{"formula": "clean (-111) face of HfO₂ in the monoclinic phase", "case": "Mg atom (bonded to 3 C, and to 3 O of the surface) of intact adsorbed MgCp2, 0.76 nm⁻² coverage", "xc": "PBEsol ΔSCF on r²SCAN+rVV10 geometries", "remark": "not checked against measurements; partly dissociated, with a bond stretched by over 18%", "Mg 2p3/2 CLS relative to Mg with 10 C neighbors in gaseous Mg(C5H5)2 [eV]": -1.28}